Simulation summary

α-cristobalite SiO2(101) with 4.9 single silanols per nm², reaction O-H* + MoCl5 → O-MoCl4* + HCl, 1.63 nm² cell by optB88-vdW//r²SCAN+rVV10 (remark: r2SCAN+rVV10 missed its lab check on barriers; a higher saddle may lie on the way; includes a surface proton's move) -> activation barrier from the adsorbed state 0.04 eV
Si(110) surface with each topmost Si atom bonded to one H atom, etch step (*Si)(*SiH)2SiH + HF(g) + H2O(g) → (*SiH)2SiHF + *SiH + H2O(g) (HF breaking the Si-Si back bond, with H2O as the proton's relay), in-plane cell area of 1.25 nm² by HSE06-D3(BJ)//r²SCAN+rVV10 with a CCSD(T) cluster correction (remark: r2SCAN+rVV10 missed its lab check on barriers; a higher saddle may lie on the way; the saddle covers only part of the step) -> activation energy from the adsorbed state 1.92 eV, transition-state energy minus the sum of the isolated reactant energies 1.34 eV, energy barrier for the back reaction from the adsorbed product complex 2.09 eV